r2SCAN+rVV10 gives the etch step (*Si)SiF3 + H2O(g) → *SiH + SiF3(OH)(g) (H2O breaking the last Si-Si back bond; once the site has reacted with 2 F2) on Si(100)-(2×1):F with one F per dimer atom (1.18 nm² supercell) (remark: may include the relief of strain in an etched pit) a length of the new Si-H bond in the product of 1.48 Å.
r2SCAN+rVV10 gives the etch step (*Si)SiF3 + HF(g) → *SiH + SiF4(g) (HF breaking the last Si-Si back bond; once the site has reacted with 2 HF) on Si0.5Ge0.5(100)-(2×1), with one H on each dimer atom (site with one Si initially bonded to three F (1.58, 1.59, 1.59 Å) and one Si (2.33 Å), cell area 1.22 nm²) (remark: one random arrangement of the alloy) a length of the new Si-H bond in the product of 1.49 Å.